A freestanding sheet of TaS2 (tantalum disulfide) (biaxially strained in plane by -1%) was studied in PET-OMat-S (machine-learned potential), where its wavenumber of the lowest-lying optical phonon at the Brillouin zone centre (negative if imaginary) equals 230.6 cm-1.

ordered Sn0.25Ge0.75 (space group P-3m1) (under biaxial strain of +1.6% in the (0001) plane, other dimensions fixed) was studied in DFT (PBEsol), where its wavenumber of the lowest-lying optical phonon at the Brillouin zone centre (negative if imaginary) equals 36.98 cm-1.

zinc-blende GaAs (space group F-43m) (+1.5% biaxial strain in the (001) plane) was studied in SevenNet-0 (machine-learned potential), where its wavenumber of the lowest-lying optical phonon at the Brillouin zone centre (negative if imaginary) equals 212.7 cm-1.

Within DFT-LDA, PbSi7C8 (space group P3m1) is found to have a wavenumber of the lowest-lying optical phonon at the Brillouin zone centre (negative if imaginary) of 60.12 cm-1.

Within MACE-MPA-0 (machine-learned potential), Mn2ZrSnO6 (space group R3) is found to have a wavenumber of the lowest-lying optical phonon at the Brillouin zone centre (negative if imaginary) of 111.0 cm-1.

Within PET-OMat-S (machine-learned potential), Ga2CS (space group R3m) (+1% uniaxial strain along [0001]) is found to have a wavenumber of the lowest-lying optical phonon at the Brillouin zone centre (negative if imaginary) of 95.99 cm-1.

CaSrSn2O6 (space group P4/mmm) was studied in PET-OMAD-S (machine-learned potential), where its wavenumber of the lowest-lying optical phonon at the Brillouin zone centre (negative if imaginary) equals -205.2 cm-1.

ZrWTe8 (space group P422) was studied in MACE-MPA-0 (machine-learned potential), where its wavenumber of the lowest-lying optical phonon at the Brillouin zone centre (negative if imaginary) equals 63.72 cm-1.

Within MACE-MPA-0 (machine-learned potential), cubic CsHgCl3 (space group Pm-3m) (+0.75% uniaxial strain along [110]) is found to have a wavenumber of the lowest-lying optical phonon at the Brillouin zone centre (negative if imaginary) of 35.51 cm-1.

TaTi2CoSi4 (space group Pmmm) was studied in PET-OMat-S (machine-learned potential), where its wavenumber of the lowest-lying optical phonon at the Brillouin zone centre (negative if imaginary) equals -173.9 cm-1.

Within PET-OMat-S (machine-learned potential), MoVSi2 (space group Cmmm) is found to have a wavenumber of the lowest-lying optical phonon at the Brillouin zone centre (negative if imaginary) of -132.4 cm-1.

ordered InP0.5As0.5 (space group P-4m2) (uniaxially strained by +0.75% along [001]) was studied in PET-OMat-S (machine-learned potential), where its wavenumber of the lowest-lying optical phonon at the Brillouin zone centre (negative if imaginary) equals 59.70 cm-1.

WGeSi (space group I4mm) (-0.75% biaxial strain in the (001) plane) was studied in SevenNet-l3i5 (machine-learned potential), where its wavenumber of the lowest-lying optical phonon at the Brillouin zone centre (negative if imaginary) equals 162.3 cm-1.

fluorite TiO2 (space group Fm-3m) was studied in DFT (PBE), where its wavenumber of the lowest-lying optical phonon at the Brillouin zone centre (negative if imaginary) equals -83.41 cm-1.

2H-silicon carbide (space group P63mc) (uniaxially strained by -0.5% along [11-20]) was studied in EDIP (force field), where its wavenumber of the lowest-lying optical phonon at the Brillouin zone centre (negative if imaginary) equals 304.7 cm-1.

Within DFT (r2SCAN), elpasolite (dipotassium sodium hexafluoroaluminate) (under biaxial strain of +2% in the (111) plane, other dimensions fixed) is found to have a wavenumber of the lowest-lying optical phonon at the Brillouin zone centre (negative if imaginary) of 51.91 cm-1, a mean electronic dielectric constant ε_∞ of 1.922, a static refractive index n(0) averaged over directions of 1.387 and a signed birefringence (n_ε − n_ω) of 0.000. In the lab, unstrained K2NaAlF6 (elpasolite, Fm-3m) shows a refractive index of 1.376 (at 589 nm).